compound  system  method  remark  transition level above valence band of bixbyite In2O3 (+5/+4) [eV]
carbon in place of oxygen plus added hydrogen close to where amorphous Al₂O₃ meets the (001) surface of bixbyite-phase In₂O₃  0.4 Å into the a-Al₂O₃ from interface 1  HISS  one site in one model; one charge is only metastable; the passivant doesn't stay bonded at the defect; the defect moves or rebonds away from this site; includes a wider rearrangement of the stack; an unsure charge correction; the same calculation in HSE06 missed its lab check  4.95